Calculated properties

At the PBEsol level, a two-dimensional crystal of GeSSe (biaxial in-plane strain ε = -1%) shows a nearest-neighbor distance averaged over all atoms of 2.454 Å, a thickness between the outermost atoms of 2.929 Å, a minimum first-shell coordination distance d$_{min}$ of Ge of 2.419 Å and a distance from Ge to its farthest first-shell neighbor of 2.522 Å. At the PBE level, GaScYN$_{3}$ (P3m1) (-3% equibiaxial strain in (0001), other strain components zero) shows a nearest-neighbor distance averaged over all atoms of 2.216 Å, a minimum first-shell coordination distance d$_{min}$ of Y of 2.327 Å and a distance from Y to its farthest first-shell neighbor of 2.333 Å. According to PBE, GaIn$_{6}$PAs$_{6}$ (Imm2) ([010]–[001] shear strain: +1.2%) has a nearest-neighbor distance averaged over all atoms of 2.621 Å, a minimum first-shell coordination distance d$_{min}$ of As of 2.539 Å and a distance from As to its farthest first-shell neighbor of 2.675 Å. According to r2SCAN, ZrOSe (F$\bar{4}$3m) (same cell size and shape as ZrOS) has a nearest-neighbor distance averaged over all atoms of 2.493 Å and a ⟨d⟩ from the Se site to its 4 NNs of 2.493 Å.